DFT results

With r2SCAN, we obtain for Zr3Si (I4/mmm) a per-atom electron population of the occupied Zr(4d) states of 3.1, a Zr 4d-band center vs. EF (occupied states) of -1.79 eV, a per-atom electron population of the occupied Si(3p) states of 3.1 and a Si 3p-band center vs. EF (occupied states) of -3.13 eV. With r²SCAN+U+rVV10, we obtain for Tl2CdFeCl6 (P4mm) an electron DOS effective mass of 0.35 m_e, a conduction band effective density of states Nc at 300 K of 5.3e+18 cm⁻³, an energy separation to the next conduction band of the same spin of 0.66 eV, a hole effective mass mh* of 15 m_e, a valence-band density-of-states effective mass of 7.3 m_e and a Nv at 300 K of 4.9e+20 cm⁻³. Calculations on La2Pd3AgSb4 (P-4m2) with r2SCAN yield a principal EFG component Vzz at the La site of 2.23 ×10²¹ V/m², a La-site field-gradient asymmetry parameter of 0.61, a magnitude of CQ(La) of 11.1 MHz, a highest-frequency La NQR line of 2.28 MHz, a principal EFG component Vzz at the Ag site of -1.30 ×10²¹ V/m² and an Ag-site field-gradient asymmetry parameter of 0.00. Calculations on K4RhSbCl12 (P4/mmm) with r²SCAN+rVV10 yield a valence-band hole effective mass within the ab plane of 1.8 m_e.